Simulation summary

crystal	system	theory	remark	initial-state O 1s binding-energy shift (relative to its element's mean in the defect-free film) [eV]	initial-state O 1s binding-energy shift (relative to the same atom without the defect) [eV]
InGaZnO4 quenched into the amorphous state at 3 K ps⁻¹	O atom (bonded to 1 In, 1 Ga and 2 Zn; 3.37 Å from the defect) at an O vacancy (charge 0; the missing O was bonded to 1 In, 1 Ga and 2 Zn; nearest metals Zn at 1.7 Å, Ga at 1.8 Å, Zn at 2.3 Å, In at 2.4 Å and Zn at 2.9 Å)	r2SCAN	not checked against measurements; a learned potential made the glass; with the core hole its sign may differ	0.46	-0.01